DFT results

Rb2HgI2Cl2 [P2_1/m]; r²SCAN+rVV10; donor level depth EC − ED (hydrogenic model): 240.56 meV; effective donor Bohr radius aD: 5.0 Å; total (electronic + ionic) dielectric constant ε0 for screening of a point charge: 6.7
Zn2GaAlAs2S2 [Pm]; r²SCAN; donor level depth EC − ED (hydrogenic model): 20.1 meV; effective donor Bohr radius aD: 34.6 Å; total (electronic + ionic) dielectric constant ε0 for screening of a point charge: 10.3
Na4YSb3Te8 [P4_332]; r²SCAN; donor level depth EC − ED (hydrogenic model): 2.3 meV; effective donor Bohr radius aD: 45.6 Å; total (electronic + ionic) dielectric constant ε0 for screening of a point charge: 66.0
ZnS [Pa-3]; r²SCAN; donor level depth EC − ED (hydrogenic model): 19.2 meV; effective donor Bohr radius aD: 32.3 Å; total (electronic + ionic) dielectric constant ε0 for screening of a point charge: 11.5